Calculated properties

We ran PBE0-D3(BJ)//ωB97X-D3(BJ) on an intermediate of the gas-phase reaction Ru(cyclo[CHCHCHCHN])(EtCp) + Si(OH)3(Si(OH)3) → Ru(cyclo[CHCHCHCHN])(Si(OH)3) + Si(OH)3(cyclo[C(CH2CH3)CHCHCHCH]) (singlet, whose only reacting bonds are the old Ru-C and the new Ru-Si; second reactant: a molecular model of an oxygen vacancy, which is an Si-Si bond; surface modeled: silica) (remark: not checked against measurements) and found that its enthalpy change from the free reactants at 298 K is -12.2 kJ/mol.